Simulation summary

freestanding rutile-type GeO2 (P42/mnm) nanosheet with (110) faces and a thickness of 4 cation layers, 2×1 cell, with 5 H2O taken up on each face per 36 Å² cell
functional: r²SCAN+rVV10
remark: not checked against measurements
σ_surf along the 5.75 Å cell vector (tension-positive convention): 0.81 N/m
tension-positive surface stress at right angles to the cell's 5.75 Å side: -1.09 N/m
surface shear stress magnitude along the 5.75 Å cell vector: 0.14 N/m